First-principles data

formula & case & theory & remark & ΔE$_B$(Zn 1s, initial state) with respect to the pristine-film Zn average [eV] & initial-state ΔBE(Zn 1s) vs. the same atom without the defect [eV] \\
\hline
amorphous In-Zn mixed oxide with a molar In-to-Zn ratio of 1:3 & Zn atom (bonded to 4 O; 3.11 Å from the defect) at interstitial H (charge +1; as a hydroxyl; nearest metals Zn at 2.4 Å, Zn at 2.4 Å, Zn at 2.6 Å, In at 2.6 Å and In at 2.9 Å) & DFT-r2SCAN & not checked against measurements; a learned potential made the glass; without the cell's charged background, about 0.2 eV higher per unit of positive charge; with the core hole its sign may differ & -0.08 & 0.02 \\